Computed values

## amorphous InGaZnO4 of low density (4.75 g/cm³), Zn atom (bonded to 4 O at 1.90 to 2.16 Å) (the higher in coupling of 2 such), defect-free, quenched sample 1
r²SCAN results
remark: such values missed their lab check; a learned potential made the glass
zinc-67 quadrupolar coupling C_Q: 27.7 MHz
EFG tensor asymmetry: 0.62